First-principles data

- Ge(100)-(2×1), with one H on each dimer atom, etch step (*Ge)2(*GeH)GeH + HF(g) + NH3(g) → (*Ge)2(*GeH)GeF + H2(g) + NH3(g) (HF replacing H, with NH3 as the proton's relay), 1.28 nm² cell: r2SCAN+rVV10 (remark: its k-points omit Γ, so the gap may be too wide) theoretical electronic gap of the starting thin slab model, counting surface states 1.39 eV, theoretical thin-slab bandgap (transition state, surface states included) 1.40 eV, theoretical post-step slab gap (thin slab, incl. surface states, free of gaseous products) 1.39 eV
- Si-O cleavage by HF(aq) in SiH2(SiH3)-OH (cluster model of Si), explicit solvation by 3 further H2O, 1 mol dm⁻³ etchant, by an associative mechanism: r2SCAN-D4/SMD//B3LYP-D4 (remark: this method missed its lab check) Gibbs energy of activation at 25 °C taken as the largest increase from the reactants or any preceding minimum 48.0 kJ mol⁻¹, decadic logarithm of the Eyring–Polanyi rate per bond in s⁻¹ at 25 °C with etchant at 1 mol dm⁻³ 4.4
- 4H-SiC(0001), with one H on each top Si atom, after replacing 9.2 H per nm² by F, reaction H(surface) + HF(g) → F(surface) + H2(g), 0.98 nm^2 surface supercell: r2SCAN+rVV10 (remark: this method missed its lab check on metals; a rebuilt layer, which a real surface needn't reach; on the hexagonally stacked one of this polytype's two terraces) mean energy of reaction for building up this coverage from zero -1.39 eV, ΔEr averaged over the coverage interval starting at 6.1 nm⁻² and ending at this coverage -1.40 eV
- Cu2O(100) with 5.6 bridging OH per nm² (a model of copper's native oxide), reaction [C4H12NSi]* + Ru(tmm)(CO)3 → [C4H12NSi]Ru(tmm)(CO)2* + CO (Ru(tmm)(CO)3 = tricarbonyl(trimethylenemethane)ruthenium) at a full inhibitor layer of bis(dimethylamino)dimethylsilane (bound by SiMe2(NMe2)2 + H* → SiC4H12N* + C2H7N; 1.4 per nm²), 1.43 nm² cell: optB88-vdW//r2SCAN+rVV10 (remark: not checked against measurements; an unconfirmed saddle) TS energy relative to separated reactants 1.33 eV, barrier height measured from the adsorbed state 2.09 eV
- clean (100) surface of TiN, WCl5 adsorbed on a full inhibitor layer of butanethiol (bound by BuSH → C4H9S* + ½ H2; 5.6 per nm²), simulation cell cross-section 1.78 nm²: transition-state theory on r2SCAN+rVV10 (remark: not checked against measurements; the reference layer relaxed to a lower form; with estimated vibrations) Ea(molecular desorption, 400 °C) in the Arrhenius rate law 0.51 eV, log₁₀ of the Arrhenius prefactor for desorption of the intact molecule, in s⁻¹, at 400 °C 17.0, log10(k_des/s⁻¹) for molecular desorption at 250 °C 12.0, log10(k_des/s⁻¹) for molecular desorption at 400 °C 13.1
- a-In–Ga–Zn–O with cation ratio In:Ga:Zn = 2:1:1, O atom (bonded to 3 In at 2.08 to 2.25 Å), undefected host, quenched structure no. 6: r2SCAN meta-GGA (remark: such values missed their lab check; a learned potential made the glass) ¹⁷O C_Q 3.60 MHz, electric field gradient asymmetry parameter 0.80
- the gas-phase reaction SnCp2 → SnCp + Cp: a collision-limit estimate on PBE0-D3(BJ) (remark: not checked against measurements) maximum possible log10 k∞ at 200 °C, k∞ in s⁻¹ -9.0, maximum possible log10 k∞ at 300 °C, k∞ in s⁻¹ -3.8, maximum possible log10 k∞ at 400 °C, k∞ in s⁻¹ -0.2
- reaction MoCp(CO)2(NO)(g) + 3/4 chd(g) → Mo(s) + 3/4 C6H6(g) + CpH(g) + 3/2 CO2(g) + 1/2 HCN(g) + 1/4 N2(g), chd: 1,3-cyclohexadiene: ωB97M(2) with measured sublimation enthalpies (remark: the same calculation in ωB97M-V missed its lab check) reaction enthalpy at 298 K -1.62 eV
- gas-phase dissociative ionization e⁻ + SnCl2(NMe3) → SnCl(NMe3) + Cl⁺ + 2 e⁻: r2SCAN-D4//ωB97X-D3(BJ) (remark: not checked against measurements) thermochemical threshold Eth(0 K) 17.20 eV
- low-density amorphous InGaZnO4 (4.75 g/cm³), O atom (bonded to 2 Ga and 1 Zn; 2.70 Å from the defect) at interstitial H (charge -1; as H on metal; nearest metals Ga at 1.6 Å, Ga at 2.0 Å, Ga at 2.8 Å, Zn at 3.3 Å and In at 3.4 Å): r2SCAN meta-GGA (remark: such values missed their lab check; a learned potential made the glass; usually not the lowest form at this charge) ¹⁷O C_Q 4.46 MHz, electric field gradient asymmetry parameter 0.51
- interstitial Zn in amorphous CaMgSi2O6, net charge 0, mean of per-cell minimum-energy sites: HSE06 on r2SCAN geometries (remark: not checked against measurements; a learned potential made the glass) solution energy relative to a free zinc atom 0.90 eV
- a-HfO2 (F coverage: 6.7 nm⁻²), RuO4 adsorbed, simulation cell cross-section 1.19 nm²: transition-state theory on r2SCAN+rVV10 (remark: not checked against measurements; one patch of a glass that a learned potential made; the slab has a lower form) Ea(molecular desorption, 250 °C) in the Arrhenius rate law 0.95 eV, log₁₀ of the Arrhenius prefactor for desorption of the intact molecule, in s⁻¹, at 250 °C 15.9, log10(k_des/s⁻¹) for molecular desorption at 150 °C 4.6, log10(k_des/s⁻¹) for molecular desorption at 250 °C 6.7, log10(k_des/s⁻¹) for molecular desorption at 350 °C 8.2, log10(k_des/s⁻¹) for molecular desorption at 450 °C 9.2
- Al(C2H5)2(acac)* decomposition to Al(C2H5)2* and acac* over Al/Rh-terminated RhAl(110), acac: acetylacetonate: RPBE//rev-vdW-DF2 (remark: only an estimate, as no saddle converged) saddle-point energy with respect to the gaseous reactant 1.90 eV
- Ru(0001) (clean surface), reaction Ru(tmm)(CO)3 → Ru(tmm)(CO)3* (between the inhibitors; Ru(tmm)(CO)3 = tricarbonyl(trimethylenemethane)ruthenium) at a full inhibitor layer of butylamine (bound by BuNH2 → C4H10N* + ½ H2; 2.5 per nm²), simulation cell cross-section 1.57 nm²: r2SCAN+rVV10 (remark: not checked against measurements; the inhibitors move aside, over an unknown barrier) energy change of reaction from isolated reactants to adsorbed products -3.17 eV
- bixbyite diindium trioxide in Ia-3, Ca_{In} defect, 1 × 10²⁰ cm⁻³ defects in the -1 charge state on C2 indium sites, relaxation time approximation at 300 K, excluding phonon scattering by free carriers: r2SCAN + T-matrix and Boltzmann transport (remark: this method missed its lab check on dopants that give free carriers; the defect's scattering is probably a little low) 50% accumulation frequency of the lattice thermal conductivity 1.5 THz, phonon MFP at 50% thermal conductivity accumulation 120 nm
- gas-phase reaction ZrCl3(StBu) → ZrCl3 + StBu: a collision-limit estimate on r2SCAN-D4//PBE0-D3(BJ) (remark: not checked against measurements) maximum possible log10 k∞ at 200 °C, k∞ in s⁻¹ -19.6, maximum possible log10 k∞ at 300 °C, k∞ in s⁻¹ -12.8, maximum possible log10 k∞ at 400 °C, k∞ in s⁻¹ -8.1
- hydrogen-passivated Si0.5Ge0.5(100)-(2×1) surface with a single H on every dimer atom, reaction Ge-H* + SiHCl3 → Ge-SiHCl2* + HCl, simulation cell cross-section 1.22 nm²: r2SCAN+rVV10 (remark: not checked against measurements; one random arrangement of the alloy; other bonds change too) energy change of reaction from isolated reactants to adsorbed products 0.28 eV, E(separated products) − E(separated reactants) 0.45 eV, by-product desorption energy 0.17 eV
- cobalt thermal ALD on the Co(0001) surface by alternating Co(CO)3(NO) and H2 pulses, doses: 10 Pa for 2 s then 100 Pa for 10 s, with 5 s purges: a mean-field microkinetic model on rev-vdW-DF2 (worse than guessing on published processes) (remark: this model missed its lab check; may miss an oxide, with no Hubbard U; the model has no sink for the precursor's carbon, so any that stays limits growth; unlimited, CVD-like growth from an endless supply of gas, with solid CoN (which is unstable to its elements at 300 °C, and so stands for an impure film) favoured) net areal density of Co atoms added per cycle at 200 °C 0.16 atoms/nm², net areal density of Co atoms added per cycle at 300 °C 31 atoms/nm², net areal density of Co atoms added per cycle at 400 °C 1400 atoms/nm²
- SiO2 on (001)-oriented Si (structure model 2), Si dangling bond (backed by three Si, a centre of the Pb family) near the interface, 1.2 Å into the Si from interface 2, total charge 0, reaction: Si-H + HF → Si-F + H2: HISS + transition-state theory with a kT/h prefactor (remark: one path at one site in one model; more than one step, with one saddle converged; not checked against measurements) log10 of the ZPE-corrected forward rate constant in s⁻¹ at 125 °C -8.0, log10 of the ZPE-corrected forward rate constant in s⁻¹ at 400 °C 0.8
- (Be, Si)-codoped w-AlN with Be on 12.5% and Si on 12.5% of cation sites, σ = 0, monodomain, single SQS configuration, Al36Be6Si6N48: DFT-LDA (remark: not checked against measurements) elastic stiffness C11 401 GPa, elastic stiffness C12 139 GPa, elastic stiffness C13 111 GPa, elastic stiffness C33 368 GPa, elastic stiffness C44 118 GPa
- gas-phase ligand exchange TiCpCl3 + BH3 → TiHCpCl2 + BH2Cl: collision-limit rate theory on ωB97M-V//ωB97X-D3(BJ) (remark: not checked against measurements; no saddle was found, and the real rate may be far lower) log10 of an upper limit on the reaction probability per collision at 100 °C in the high-pressure limit -5.9, log10 of an upper limit on the reaction probability per collision at 200 °C in the high-pressure limit -4.7, log10 of an upper limit on the reaction probability per collision at 300 °C in the high-pressure limit -3.9, log10 of an upper limit on the reaction probability per collision at 400 °C in the high-pressure limit -3.3
- gaseous WF4(OH), name: tetrafluoro(hydroxo)tungsten: B2GP-PLYP-D3(BJ)//ωB97X-D3(BJ) (remark: not checked against measurements; a ground state's spin is unsure) adiabatic electron affinity (AEA) 1.83 eV, VDE (anion) 2.52 eV
- gas-phase reaction SiCl3F → SiCl2F + Cl: ωB97M(2)//PBE0-D3(BJ) ΔH_rxn at 298 K 470.2 kJ mol⁻¹
- amorphous ternary oxide containing indium and zinc in a mole ratio of 1 to 1, In atom (bonded to 6 O; 3.81 Å from the defect) at interstitial H (charge -1; as H on metal; nearest metals In at 1.7 Å, In at 1.9 Å, In at 2.7 Å, In at 2.8 Å and In at 3.4 Å): r2SCAN meta-GGA (remark: not checked against measurements; a learned potential made the glass; usually not the lowest form at this charge; without the cell's charged background, about 0.2 eV higher per unit of positive charge; with the core hole its sign may differ) initial-state In 1s core-level shift (CLS) from the mean In binding energy in the defect-free film -0.24 eV, initial-state chemical shift of the In 1s XPS binding energy from the same atom's defect-free value 0.02 eV
- AlY2Ge3 in Pnma, relaxed using the r2SCAN functional, b the shortest axis and c the longest: PBEsol + Boltzmann transport with a constant mean free path (remark: not checked against measurements) Δρ⊥/ρ0 (orbital, averaged over three axes, Bλ = 100 T·nm) 2.9 %, Δρ⊥/ρ0 (orbital, averaged over three axes, Bλ = 1000 T·nm) 57 %, orbital contribution to the longitudinal magnetoresistance at Bλ = 100 T nm, averaged over x, y and z 1.3 %, orbital contribution to the longitudinal magnetoresistance at Bλ = 1000 T nm, averaged over x, y and z 22 %
- a-In–Ga–Zn–O with cation ratio In:Ga:Zn = 2:1:3, Zn atom (bonded to 4 O; 3.65 Å from the defect) at an O vacancy holding one H (charge +1; as H on metal; the missing O was bonded to 2 In, 1 Ga and 1 Zn; nearest metals In at 2.1 Å, In at 2.3 Å, Ga at 2.3 Å, Zn at 3.0 Å and Zn at 3.4 Å): LAK on r2SCAN geometries (remark: such values missed their lab check; a learned potential made the glass) ⁶⁷Zn quadrupole coupling C_Q (eQV_zz/h) -32.9 MHz
- Ag in Fm-3m, jump of one solute Zn atom into a neighboring Ag vacancy, 2.9 Å jump with fractional vector 0, 0.5, 0.5: RPBE (remark: not checked against measurements) forward hop barrier 0.31 eV
- tetragonal (P42/nmc) Hf0.5Zr0.5O2 with In on 12.5% of the cation sites and compensating vacancies on 3.12% of the O sites, stress-free, one quasi-random Hf14Zr14In4O62 cell: DFT-LDA (remark: the same calculation in r2SCAN+rVV10 missed its lab check) energy relative to the polar orthorhombic Pca2_1 phase -2.1 meV per formula unit
- MoCl2* + H* → MoCl* + HCl* on the Mo/N-terminated β-Mo2N(001) surface: rev-vdW-DF2 (remark: this method puts whole depositions too far uphill) ΔEr (each adsorbed species calculated separately) 2.30 eV
- gaseous Rh(OH)⁺, quartet, cation of: hydroxorhodium: ωB97X-D3(BJ) (remark: a ground state's spin is unsure) interatomic distance d(Rh-O) 1.866 Å
- HfB2 in P6/mmm, Ru migration by the vacancy mechanism, on Hf's site, paired with a vacancy of Hf: r2SCAN meta-GGA (remark: this method missed its lab check; may not be converged with the cell's size; a lower path may be missing) Ea for diffusion at constant cv 4.81 eV
- clean (001) surface of C54-type TiSi2, MoO2Cl2 adsorbed on a full inhibitor layer of butanal (bound by butanal → C4H7O* + H*; 3.8 per nm²), less one molecule per cell,, simulation cell cross-section 1.57 nm²: r2SCAN+rVV10 (remark: the slab has a lower form) d(Mo_ads–Si_surf), shortest 2.48 Å, d(O_ads–Ti_surf), shortest 1.83 Å, elevation of the precursor's Mo above the highest non-hydrogen atom of the undisturbed layer -2.6 Å, total Bader charge of the adsorbed molecule -1.57 e